PBEsol on HSE06 geometries gives La_Zr-W_Hf in ordered Hf0.5Zr0.5O2 (#7) (polar orthorhombic phase, Hf and Zr in alternate (001) planes, charge -1, spin 1, about C1 symmetry, nucleus: Zr with 7 O at 2.04 to 2.25 Å, 3.43 Å from the atom with the most spin) (remark: hardly checked against measurements for such a metal; the isotropic part is numerically unsure by about 3 MHz; the isotropic part lacks core polarization) an isotropic ⁹¹Zr hyperfine coupling a of -6.83 MHz. r²SCAN on HSE06 geometries predicts that N_O-Ti_Zr in baddeleyite (zirconia) (charge +2, spin 1/2, on the O site with 3 Zr at a mean 2.09 Å, about C1 symmetry, nucleus: Zr with 6 O at 2.05 to 2.27 Å and 1 N at 2.37 Å, 2.37 Å from the atom with the most spin) (remark: hardly checked against measurements for such a metal; the isotropic part is numerically unsure by about 3 MHz; the isotropic part lacks core polarization; in a test radical the isotropic part was over 25% off the all-electron value) has an isotropic ⁹¹Zr hyperfine coupling a of 7.51 MHz.